First-principles data

Crystal, System, Method, Remark, Result
"CF₂(ads) on Si₀.₅Ge₀.₅(100)-(2×1)-H, with two H per dimer, one on each atom", "coverage 0.82 per nm², intact", RPA+rSE@PBEsol//r²SCAN+rVV10, "not checked against measurements; probably bound too strongly, as single excitations are large; one random arrangement of the alloy; at best metastable, as a reacted form is lower in r2SCAN+rVV10", adsorbate binding energy Eb (more negative = stronger binding) -0.18 eV
H_i in a-In-Ga-Zn-O (In:Ga:Zn = 2:1:2), "161-atom sample no. 5, Fermi level at the conduction band minimum, against ½H2", HISS, a learned potential made the glass; not checked against measurements, "formation energy E^f[X^q] of the lowest-energy site, q = +1 -0.97 eV; formation energy at the most stable site in charge state -1 (hydride only at charge -1) 0.13 eV"
atomic Cl adsorbate/CoSi₂(110) (mixed Co/Si termination), -, rev-vdW-DF2, -, vibrational zero-point energy change accompanying adsorption 0.03 eV; net charge of the adsorbed species by Bader analysis -0.64 e; ΔΦ_ads at an area of 1.21 nm² per adsorbate 0.02 eV; highest harmonic wavenumber of the adsorbate 253 cm⁻¹
4-layer stack of MoSi2N4 in AbBcBbA BcCaCcB AbBcBbA BcCaCcB stacking, "sites lettered from the bottom, anions in capitals", r²SCAN+rVV10, not checked against measurements, Γ-point valence band edge referenced to the upper vacuum level -5.301 eV; layer 1 contribution to the VBM (layers counted from the bottom) 10 %; layer 2 contribution to the VBM (layers counted from the bottom) 11 %; layer 3 contribution to the VBM (layers counted from the bottom) 74 %; layer 4 contribution to the VBM (layers counted from the bottom) 5 %; CBM energy at the K point referenced to the top-surface vacuum level -3.562 eV
monoclinic HfO₂, "N_O-C_O pair, charge +2, spin 1/2, on the O site with 3 Hf at a mean 2.08 Å and the O site with 3 Hf at a mean 2.08 Å, about C1 symmetry, nucleus: Hf with 5 O at 2.05 to 2.15 Å, 1 N at 2.25 Å and 1 C at 2.27 Å, 2.27 Å from the atom with the most spin", r²SCAN on HSE06 geometries, -, Voronoi spin population of the atom 0.144 electrons
the gas-phase reaction Al(C2H5)Cl2 → AlCl2 + C2H5, -, a collision-limit estimate on ωB97M(2)//PBE0-D3(BJ) with Lindemann falloff, not checked against measurements, "log10 of an upper bound on the rate constant in s⁻¹ at 300 °C, in 100 Pa of N₂ -10.9"
gas-phase reaction Mo(CO)5 + Si(OH)(OSiH3)3 → MoH(OSi(OSiH3)3)(CO)5, second reactant: a molecular model of a lone silanol; surface modeled: silica, r²SCAN-D4//ωB97X-D3(BJ), not checked against measurements; the product's new H bridges the metal and a ligand's carbon, enthalpy of reaction at 298 K 10.3 kJ/mol
rupture of the silicon–oxygen bond of the low-k organosilicate model compound Si(CH₃)₃-OH by HF in an aqueous medium, "3 further explicit waters, etchant at 1 mol/L, direct path with no adduct", r²SCAN-D4/SMD//B3LYP-D4, this method missed its lab check, "complexation free energy at 25 °C (reactant complex minus separated reactants) 19.9 kJ/mol; relative free energy of the TS (Si-F formation and Si-O cleavage, separated reactants = 0, 25 °C) 97.8 kJ/mol; product-complex free energy at 25 °C, referenced to the free reactants 2.7 kJ/mol"